{"compound": "CoRu2Cu", "space_group": "P4/mmm", "method": "r²SCAN+SOC", "calculated band gap [eV]": 0.00}
{"compound": "V4Ni3Co", "space_group": "P4/mmm", "method": "optPBE-vdW", "calculated band gap [eV]": 0.00}
{"compound": "WNb3C2N2", "space_group": "P3m1", "method": "BEEF-vdW", "energy of formation [eV per atom]": -0.60}
{"compound": "Mg2SnO4", "space_group": "Cmc21", "method": "HSE06", "energy of formation [eV per atom]": -2.28}